HSE06+D3(BJ) run on VP2O6F2 (P-3) finished: largest spin moment on one atom = 0.984 μB
PBEsol+SOC run on C4H8CuN2O4 (P21/c), at 6 GPa finished: largest spin moment on one atom = 0.578 μB, largest orbital moment on one atom, in size = 0.047 μB